Computed values

compound, case, functional, remark, isotropic ¹³⁹La hyperfine coupling a [MHz], axial ¹³⁹La hyperfine coupling b (A∥ = a + 2b) [MHz]
hexagonal lanthana, "complex of Hf replacing La and an O vacancy defect (Hf_La–Vac_O), charge 0, spin 1/2, on the O site with 4 La at a mean 2.39 Å, about Cs symmetry, nucleus: La with 7 O at 2.37 to 2.88 Å, 3.75 Å from the atom with the most spin, mean of 2 alike", DFT-HSE06, "hardly checked against measurements for such a metal; this charge is never the stable one; the orbital term is left out, and may be large; the isotropic part lacks core polarization", -14.3, 2.24